Calculated properties

formula & symmetry & case & functional & result \\
\hline
beta-indium monoselenide & - & biaxially strained by +1.5% in the (0001) plane & MACE-MPA-0+D3(BJ) (machine-learned potential) & cell volume per atom 31.0 Å³ per atom \\
VNbO₄ & P4̄m2 & - & GGA-PBE & cell volume per atom 10.3 Å³ per atom \\
CuNi₄FeS₈ & F4̄3m & - & MACE-MPA-0 (machine-learned potential) & bulk modulus B 110 GPa \\
Na₃LiNb₄O₁₂ & C2 & biaxially strained by +1.5% in the (001) plane & r²SCAN & longest O bond length in the first coordination shell 2.287 Å; perpendicular strain ε⊥ along the (001) normal -0.448 % \\